At the RPBE level, the (10-11) surface of TiO (P-62m) (slab: large) shows a H adsorption energy (RPBE) of -0.76 eV.
At the RPBE level, the (110) surface plane of NiCuZn₂ (Fm-3m, No. 225) (slab: large) (remark: relaxed again to a volume 8% larger than its try's) shows a H adsorption energy (RPBE) of -0.14 eV, a S adsorption energy (RPBE) of -1.21 eV and a RPBE adsorption energy of H relative to that of S of 1.07 eV.
At the RPBE level, the (001) surface plane of V₄CoNi₃Cu₄ (P2/m, No. 10) (slab: large) shows a H adsorption energy (RPBE) of -0.13 eV and a S adsorption energy (RPBE) of -0.88 eV.
At the RPBE level, the (31-1) surface of monoclinic CoGe (C2/m) (slab: large) shows a H adsorption energy (RPBE) of -0.21 eV, a S adsorption energy (RPBE) of -0.95 eV and a RPBE adsorption energy of H relative to that of S of 0.75 eV.
At the RPBE level, the (110) surface plane of Co₂FeAl (P4/mmm, No. 123) shows a H adsorption energy (RPBE) of -0.52 eV, a N adsorption energy (RPBE) of -0.45 eV and a RPBE adsorption energy of H relative to that of N of -0.07 eV.
According to RPBE, Ba₃O₂Te (Immm, No. 71) (remark: −0.20 eV on another face) has a H adsorption energy (RPBE) of 0.12 eV.
At the RPBE level, the (001) surface plane of Ta₃W₄C₃ (P4/nmm, No. 129) shows a H adsorption energy (RPBE) of 0.14 eV.
At the RPBE level, the (201) surface plane of Ti₁₆C₅N₃ (Cm, No. 8) shows a H adsorption energy (RPBE) of -1.16 eV.
At the RPBE level, the (0001) surface plane of Ni₂GaSi (P-6m2, No. 187) (slab: large) shows a H adsorption energy (RPBE) of -0.39 eV, a Cl adsorption energy (RPBE) of -0.93 eV and a RPBE adsorption energy of H relative to that of Cl of 0.54 eV.
At the RPBE level, the (001) surface plane of Mn₄Fe₃CuAs₄ (P4/nmm, No. 129) shows a H adsorption energy (RPBE) of 0.35 eV, a ΔE_CO* (RPBE) of -0.88 eV and a RPBE adsorption energy of H relative to that of CO of 1.24 eV.
At the RPBE level, the (001) surface plane of MgMnAuTe₆ (Pca2₁, No. 29) (slab: large) shows a H adsorption energy (RPBE) of 0.64 eV, a ΔE_CO* (RPBE) of -0.39 eV and a RPBE adsorption energy of H relative to that of CO of 1.03 eV.
At the RPBE level, the (001) surface plane of KSrRh₃PtBi₄ (Pm, No. 6) (remark: relaxed again to a volume 8% larger than its try's) shows a H adsorption energy (RPBE) of -0.13 eV, a S adsorption energy (RPBE) of -1.03 eV and a RPBE adsorption energy of H relative to that of S of 0.90 eV.
At the RPBE level, the (112) surface plane of CuAg₅In₂ (P4/mmm, No. 123) (slab: large) (remark: relaxed again to a volume 8% larger than its try's) shows a H adsorption energy (RPBE) of 0.18 eV, a ΔE_CO* (RPBE) of -0.42 eV and a RPBE adsorption energy of H relative to that of CO of 0.60 eV.
At the RPBE level, the (0001) surface plane of RuRh₄Pd₂ (R-3m, No. 166) shows a H adsorption energy (RPBE) of -0.23 eV.
According to RPBE, the (001) surface plane of Cu₆GaGe (Pmm2, No. 25) (slab: large) has a H adsorption energy (RPBE) of -0.10 eV, a ΔE_CH₃* (RPBE) of 0.97 eV and a RPBE adsorption energy of H relative to that of CH₃ of -1.07 eV.
At the RPBE level, the (100) surface plane of FeCo₄ZnSi₂ (P4/mmm, No. 123) (slab: large) shows a H adsorption energy (RPBE) of -0.64 eV.
According to RPBE, the (100) surface plane of PdAsSe (P2₁3, No. 198) has a H adsorption energy (RPBE) of 0.17 eV.
At the RPBE level, the (01-18) surface plane of Y₄BiSb₃ (R-3m, No. 166) shows a H adsorption energy (RPBE) of 0.72 eV, a ΔE_CO* (RPBE) of -0.47 eV and a RPBE adsorption energy of H relative to that of CO of 1.19 eV.
According to RPBE, the (110) surface plane of CoSn₂ (I4/mcm, No. 140) (slab: large) has a H adsorption energy (RPBE) of 0.10 eV.
At the RPBE level, the (010) surface plane of LuNiAg (Cmcm, No. 63) shows a H adsorption energy (RPBE) of 0.14 eV, a ΔE_CO* (RPBE) of -0.27 eV and a RPBE adsorption energy of H relative to that of CO of 0.41 eV.
At the RPBE level, the (10-1) surface plane of tugarinovite (MoO₂) shows a H adsorption energy (RPBE) of 0.10 eV.
At the RPBE level, Zr₃Si₂As₄ (Pnma, No. 62) (remark: −0.54 eV on another face) shows a H adsorption energy (RPBE) of -0.23 eV.
According to RPBE, the (010) surface plane of CoBi₃ (P2₁/c, No. 14) has a H adsorption energy (RPBE) of 0.53 eV, a ΔE_CH₃* (RPBE) of 1.42 eV and a RPBE adsorption energy of H relative to that of CH₃ of -0.88 eV.
According to RPBE, the (100) surface of K4In2O5 (P21/c) (remark: relaxed again to a b axis 8% longer than its try's) has a H adsorption energy (RPBE) of -0.57 eV.